With DFT (r2SCAN), we obtain for MoRu4Cu (I422) (on the lattice of MoCo4Cu) a reflectance at 589 nm of 64.65 %, an index of refraction at 589 nm of 4.636, an extinction coefficient at 589 nm of 4.548, an index of refraction at 193 nm of 1.241 and an extinction coefficient at 193 nm of 3.026.
Calculations on AgAlS2 (Amm2, orthorhombic) (lattice parameters set to AgAlSe2 values) with SOGGA (remark: doubtful: a control may not isolate what it is meant to, or may not be quite as described) yield a reflectance at 589 nm of 20.85 %, an index of refraction at 589 nm of 2.593, an extinction coefficient at 589 nm of 0.441, an index of refraction at 193 nm of 2.131 and an extinction coefficient at 193 nm of 1.631. When unstrained AgAlS2 (chalcopyrite, I-42d) is measured, the refractive index is 2.3.
With DFT (r2SCAN), we obtain for CaCdO6SeZn (R3, rhombohedral) a reflectance at 589 nm of 12.61 %, an index of refraction at 589 nm of 2.102, an extinction coefficient at 589 nm of 0.000, an index of refraction at 193 nm of 2.171 and an extinction coefficient at 193 nm of 0.499.
Calculations on Ag4Mg5Tl (P4/mmm) (+1.5% biaxial strain in the (001) plane) with DFT (PBEsol) yield a reflectance at 589 nm of 81.20 %, an index of refraction at 589 nm of 1.150, an extinction coefficient at 589 nm of 4.454, an index of refraction at 193 nm of 0.551 and an extinction coefficient at 193 nm of 1.329.
Calculations on C2GaNiV4 (P-6m2, hexagonal) with DFT (PBEsol) yield a reflectance at 589 nm of 56.92 %, an index of refraction at 589 nm of 3.909, an index of refraction at 193 nm of 1.754 and an extinction coefficient at 193 nm of 2.756.
With DFT (PBEsol), we obtain for Cs2F5Pt (P4/mmm, tetragonal) (lattice parameters set to Fr2PtF5 values) (remark: doubtful: the k-mesh, or the interpolation on it, may be too coarse) a reflectance at 589 nm of 1.321 %, an index of refraction at 589 nm of 0.803 and an extinction coefficient at 589 nm of 0.063.
Calculations on GaNaTe2 (P-4m2, tetragonal) (lattice parameters set to AgGaTe2 values) with hybrid DFT (HSE06) yield a reflectance at 589 nm of 21.69 %, an index of refraction at 589 nm of 2.728, an extinction coefficient at 589 nm of 0.190, an index of refraction at 193 nm of 2.559 and an extinction coefficient at 193 nm of 1.983.
With HSEsol, we obtain for Mn3MoO6 (R-3, rhombohedral) (remark: doubtful: the result may have an error that comes from the set-up or the analysis) a reflectance at 589 nm of 44.52 %, an index of refraction at 589 nm of 2.322 and an extinction coefficient at 589 nm of 2.389.
With DFT (PBEsol), we obtain for Cr2GaC MAX phase (P63/mmc) (-1% biaxial strain in the (0001) plane) a reflectance at 589 nm of 49.09 %, an index of refraction at 589 nm of 4.262, an extinction coefficient at 589 nm of 2.408, an index of refraction at 193 nm of 1.622 and an extinction coefficient at 193 nm of 3.280.
With DFT (PBEsol), we obtain for AlCuIrZr (P4/nmm, tetragonal) a reflectance at 589 nm of 47.57 %, an index of refraction at 589 nm of 2.669, an extinction coefficient at 589 nm of 2.627, an index of refraction at 193 nm of 1.673 and an extinction coefficient at 193 nm of 2.646.
Calculations on Nb2Ru (I4/mcm, tetragonal) with DFT (r2SCAN) yield a reflectance at 589 nm of 62.03 %, an index of refraction at 589 nm of 3.727, an extinction coefficient at 589 nm of 4.114, an index of refraction at 193 nm of 1.262 and an extinction coefficient at 193 nm of 2.752.
Calculations on HfPt2S10Ta2 (C2/m, monoclinic) with r²SCAN+D3(BJ) yield a reflectance at 589 nm of 36.09 %, an index of refraction at 589 nm of 3.105, an extinction coefficient at 589 nm of 1.607, an index of refraction at 193 nm of 2.072 and an extinction coefficient at 193 nm of 1.519.
With DFT (PBEsol), we obtain for CeBiO2Te (P21/m) a reflectance at 589 nm of 34.12 %, an index of refraction at 589 nm of 3.720, an extinction coefficient at 589 nm of 0.555, an index of refraction at 193 nm of 1.639 and an extinction coefficient at 193 nm of 1.692.
With TM, we obtain for Ca2CdCuO4 (Cmmm) a reflectance at 589 nm of 23.92 %, an index of refraction at 589 nm of 2.080, an extinction coefficient at 589 nm of 1.204, an index of refraction at 193 nm of 1.887 and an extinction coefficient at 193 nm of 0.877.
With DFT (PBEsol), we obtain for BCo (Pnma, orthorhombic) (under biaxial strain of -0.75% in the (100) plane) a reflectance at 589 nm of 62.20 %, an index of refraction at 589 nm of 2.962, an extinction coefficient at 589 nm of 3.956, an index of refraction at 193 nm of 2.135 and an extinction coefficient at 193 nm of 1.943.
Calculations on F6MoZn (R-3, rhombohedral) with DFT (PBEsol) yield a reflectance at 589 nm of 6.359 %, an index of refraction at 589 nm of 1.674 and an index of refraction at 193 nm of 1.547.
Calculations on Mg7MnO8 (P4/mmm, tetragonal) (ε_[110] = +1%, uniaxial) with hybrid DFT (HSE06) yield a reflectance at 589 nm of 6.162 %, an index of refraction at 589 nm of 1.660, an extinction coefficient at 589 nm of 0.000, an index of refraction at 193 nm of 1.876 and an extinction coefficient at 193 nm of 0.040.
With DFT (PBEsol), we obtain for AgCuInNi (Pmm2, orthorhombic) (lattice parameters set to CuAuAgIn values) a reflectance at 589 nm of 63.88 %, an extinction coefficient at 589 nm of 3.709, an index of refraction at 193 nm of 0.919 and an extinction coefficient at 193 nm of 1.707.
With MS2, we obtain for BiP3Y4 (Pm-3m, cubic) a reflectance at 589 nm of 36.38 %, an index of refraction at 589 nm of 3.155, an extinction coefficient at 589 nm of 1.604, an index of refraction at 193 nm of 1.671 and an extinction coefficient at 193 nm of 1.976.
Calculations on C3Ge4Si6Sn (Cm, monoclinic) (ε_[100] = -1.5%, uniaxial) with DFT (PBEsol) yield a reflectance at 589 nm of 51.35 %, an index of refraction at 589 nm of 4.271, an extinction coefficient at 589 nm of 2.709, an index of refraction at 193 nm of 1.374 and an extinction coefficient at 193 nm of 2.462.
Calculations on Cu4Pd3Sn3 (P3m1, trigonal) with DFT (r2SCAN) yield a reflectance at 589 nm of 73.10 %, an index of refraction at 589 nm of 1.570, an extinction coefficient at 589 nm of 4.092, an index of refraction at 193 nm of 0.874 and an extinction coefficient at 193 nm of 1.678.
With HSE06+BSE, we obtain for Be6CdHgSe8 (F-43m, cubic) a reflectance at 589 nm of 21.91 % and an index of refraction at 589 nm of 2.760.
Calculations on MoSe8Sn2W (P3m1, trigonal) with rev-vdW-DF2 yield a reflectance at 589 nm of 46.20 %, an index of refraction at 589 nm of 3.931, an extinction coefficient at 589 nm of 2.216, an index of refraction at 193 nm of 1.200 and an extinction coefficient at 193 nm of 2.284.
With DFT (PBEsol), we obtain for ordered V3Ge0.5Si0.5 (Pm-3, cubic) (external pressure of 6 GPa) a reflectance at 589 nm of 56.43 % and an index of refraction at 193 nm of 1.733.
With DFT (r2SCAN), we obtain for AgCo2Nb (P4/mmm, tetragonal) (P4/mmm configuration, 67% heteroatomic pairs) a reflectance at 589 nm of 68.44 %, an index of refraction at 589 nm of 4.897, an extinction coefficient at 589 nm of 5.224, an index of refraction at 193 nm of 1.339 and an extinction coefficient at 193 nm of 1.887.
With DFT (PBEsol), we obtain for CrTi3C2N2 (P-6m2) a reflectance at 589 nm of 47.12 %, an index of refraction at 589 nm of 3.553, an extinction coefficient at 589 nm of 2.479, an index of refraction at 193 nm of 1.992 and an extinction coefficient at 193 nm of 1.837.
With r²SCAN+rVV10, we obtain for Pd3Pb (Pm-3m) a reflectance at 589 nm of 69.60 %, an index of refraction at 589 nm of 3.255, an extinction coefficient at 589 nm of 4.972, an index of refraction at 193 nm of 1.202 and an extinction coefficient at 193 nm of 1.826.
Calculations on NbPdNi2Si4 (Pm) (on the lattice of HfPdNi2Si4) with DFT (r2SCAN) yield a reflectance at 589 nm of 50.45 %, an index of refraction at 589 nm of 3.417, an extinction coefficient at 589 nm of 2.842, an index of refraction at 193 nm of 1.986 and an extinction coefficient at 193 nm of 2.539.
With DFT (PBEsol), we obtain for AlReV2 (P4_2/mmc, tetragonal) a reflectance at 589 nm of 56.32 % and an index of refraction at 193 nm of 1.297.
With WC, we obtain for CuAu-I ordered In0.5Ga0.5As a reflectance at 589 nm of 40.91 %, an index of refraction at 589 nm of 3.833, an extinction coefficient at 589 nm of 1.610, an index of refraction at 193 nm of 0.968 and an extinction coefficient at 193 nm of 2.400.
Calculations on AgPt5 (Cmmm, orthorhombic) with DFT (r2SCAN) yield a reflectance at 589 nm of 74.93 %, an index of refraction at 589 nm of 2.013, an extinction coefficient at 589 nm of 4.800, an index of refraction at 193 nm of 1.453 and an extinction coefficient at 193 nm of 1.362.
Calculations on GaMnNO (Pca2_1, orthorhombic) (lattice parameters set to ZnGaNO values) with AK13 (remark: doubtful) yield a reflectance at 589 nm of 13.16 % and an extinction coefficient at 589 nm of 0.116.